{"formula": "MoN₂O₂Y₂", "sg": "P6̄m2", "case": "at 2.5 GPa", "xc": "DFT-r2SCAN", "density of electronic states g(E) within roughly 0.2 eV on either side of the Fermi level [states/eV per atom]": 0.178, "spin polarisation in the vicinity of the Fermi level [%]": -35.55, "maximum local spin moment [Bohr magnetons]": 0.638}
{"formula": "C₃Ti₂Zr", "sg": "I4/mmm", "xc": "DFT (LDA)", "density of electronic states g(E) within roughly 0.2 eV on either side of the Fermi level [states/eV per atom]": 0.143}
{"formula": "AlB2-type Ni₂Th", "case": "on the lattice of ThCu2", "xc": "DFT-PBEsol", "density of electronic states g(E) within roughly 0.2 eV on either side of the Fermi level [states/eV per atom]": 1.179, "Fermi velocity averaged over the Fermi surface [10⁵ m/s]": 2.612, "maximum local spin moment [Bohr magnetons]": 0.000}
{"formula": "CoFeNiPt", "sg": "Pmmm", "case": "+1.6% biaxial strain in the (010) plane", "xc": "DFT (LDA)", "density of electronic states g(E) within roughly 0.2 eV on either side of the Fermi level [states/eV per atom]": 0.800, "Fermi velocity averaged over the Fermi surface [10⁵ m/s]": 3.424, "spin polarisation in the vicinity of the Fermi level [%]": -37.29, "maximum local spin moment [Bohr magnetons]": 2.749}
{"formula": "BCu₃Ga₂Ti₃", "sg": "Amm2", "xc": "DFT-r2SCAN", "density of electronic states g(E) within roughly 0.2 eV on either side of the Fermi level [states/eV per atom]": 0.647}
{"formula": "C15 YFe2", "sg": "Fd-3m", "case": "-1.5% biaxial strain in the (111) plane", "xc": "DFT-PBE", "density of electronic states g(E) within roughly 0.2 eV on either side of the Fermi level [states/eV per atom]": 1.025, "spin polarisation in the vicinity of the Fermi level [%]": -3.76, "maximum local spin moment [Bohr magnetons]": 1.895, "energy relative to the unstrained structure [meV per atom]": 3.856, "average of the two in-plane principal stresses (tension taken as positive) [GPa]": -2.711, "observed": "unstrained YFe2 (cubic, Fd-3m): ordered moment 1.77 μB (for Fe, from net magnetization and neutron Y moment)"}
{"formula": "MgPb", "sg": "P6₃/mmc", "case": "on the lattice of PtPb", "xc": "DFT-PBE", "density of electronic states g(E) within roughly 0.2 eV on either side of the Fermi level [states/eV per atom]": 0.452, "Fermi velocity averaged over the Fermi surface [10⁵ m/s]": 8.473}
{"formula": "CMnMoS", "sg": "P6̄m2", "xc": "DFT-PBE", "density of electronic states g(E) within roughly 0.2 eV on either side of the Fermi level [states/eV per atom]": 0.828, "spin polarisation in the vicinity of the Fermi level [%]": 9.76, "maximum local spin moment [Bohr magnetons]": 2.382}
{"formula": "cupric sulfide", "sg": "P4₂/mmc", "xc": "PBE+D3(BJ)", "density of electronic states g(E) within roughly 0.2 eV on either side of the Fermi level [states/eV per atom]": 0.400, "Fermi velocity averaged over the Fermi surface [10⁵ m/s]": 6.098}
{"formula": "TiWN", "sg": "P31m", "case": "+2.4% biaxial strain in the (0001) plane, other dimensions held", "xc": "DFT-r2SCAN", "density of electronic states g(E) within roughly 0.2 eV on either side of the Fermi level [states/eV per atom]": 0.430}
{"formula": "Al₄Tb", "sg": "Imma", "case": "-1% biaxial strain in the (001) plane", "xc": "DFT-PBEsol", "density of electronic states g(E) within roughly 0.2 eV on either side of the Fermi level [states/eV per atom]": 1.604, "spin polarisation in the vicinity of the Fermi level [%]": -82.63, "maximum local spin moment [Bohr magnetons]": 5.904, "energy relative to the unstrained structure [meV per atom]": 1.784, "average of the two in-plane principal stresses (tension taken as positive) [GPa]": -1.577}
{"formula": "CuNi₂Sn", "sg": "F4̄3m", "case": "at 2 GPa", "xc": "DFT-PBE", "density of electronic states g(E) within roughly 0.2 eV on either side of the Fermi level [states/eV per atom]": 0.567, "Fermi velocity averaged over the Fermi surface [10⁵ m/s]": 6.067}
{"formula": "ordered TaW₀.₅Mo₁.₅", "sg": "Amm2", "case": "+6.75% shear strain between [001] and [100]", "xc": "PW91", "density of electronic states g(E) within roughly 0.2 eV on either side of the Fermi level [states/eV per atom]": 0.521}
{"formula": "N₃TaV₂", "sg": "P6̄m2", "xc": "DFT-PBE", "remark": "doubtful", "density of electronic states g(E) within roughly 0.2 eV on either side of the Fermi level [states/eV per atom]": 0.129}
{"formula": "Co₄NiRh", "sg": "P3m1", "case": "at 4 GPa", "xc": "DFT-PBEsol", "density of electronic states g(E) within roughly 0.2 eV on either side of the Fermi level [states/eV per atom]": 1.266, "spin polarisation in the vicinity of the Fermi level [%]": -42.91, "maximum local spin moment [Bohr magnetons]": 1.682}
{"formula": "Cu₅Pt", "sg": "P2/m", "xc": "DFT-r2SCAN", "density of electronic states g(E) within roughly 0.2 eV on either side of the Fermi level [states/eV per atom]": 0.299}
{"formula": "Ag₃Pt", "sg": "Pm3̄m", "case": "+2.25% biaxial strain in the (001) plane, other dimensions held", "xc": "DFT-PBE", "density of electronic states g(E) within roughly 0.2 eV on either side of the Fermi level [states/eV per atom]": 0.324, "Fermi velocity averaged over the Fermi surface [10⁵ m/s]": 8.794}
{"formula": "ytterbium", "sg": "Im3̄m", "xc": "r2SCAN+D3(BJ)", "density of electronic states g(E) within roughly 0.2 eV on either side of the Fermi level [states/eV per atom]": 0.752, "Fermi velocity averaged over the Fermi surface [10⁵ m/s]": 3.860}
{"formula": "fcc indium", "xc": "DFT-PBEsol", "density of electronic states g(E) within roughly 0.2 eV on either side of the Fermi level [states/eV per atom]": 0.468, "Fermi velocity averaged over the Fermi surface [10⁵ m/s]": 14.35, "single-crystal elastic constant C11 [GPa]": 44.51, "single-crystal elastic constant C12 [GPa]": 45.17, "single-crystal elastic constant C44 [GPa]": 10.55}
{"formula": "GeO₆PbSr₂", "sg": "P4/mmm", "case": "on the lattice of Sr2PbSnO6", "xc": "DFT-PBEsol", "remark": "doubtful", "density of electronic states g(E) within roughly 0.2 eV on either side of the Fermi level [states/eV per atom]": 0.157}
{"formula": "Ag₂Cu₃InSn₂", "sg": "Pm", "case": "+2% biaxial strain in the (100) plane, other dimensions held", "xc": "vdW-DF-cx", "density of electronic states g(E) within roughly 0.2 eV on either side of the Fermi level [states/eV per atom]": 0.347}
{"formula": "ordered Cd₀.₅Hg₀.₅O", "sg": "P4/mmm", "case": "+2.4% biaxial strain in the (001) plane, other dimensions held", "xc": "DFT-PBEsol", "density of electronic states g(E) within roughly 0.2 eV on either side of the Fermi level [states/eV per atom]": 0.169, "Fermi velocity averaged over the Fermi surface [10⁵ m/s]": 3.569}
{"formula": "NbSe₄Sn", "case": "2D form", "xc": "PW91", "density of electronic states g(E) within roughly 0.2 eV on either side of the Fermi level [states/eV per atom]": 0.395}
{"formula": "Tl3Mg", "sg": "P63/mmc", "xc": "WC", "remark": "doubtful", "density of electronic states g(E) within roughly 0.2 eV on either side of the Fermi level [states/eV per atom]": 0.446}